## AgZn2InSe4 [Pm], -3.6% biaxial strain in the (001) plane
PET-MAD-S 1.6 (machine-learned potential) results
energy relative to the unstrained structure: 16.97 meV/atom
average in-plane stress (tensile positive): -3.037 GPa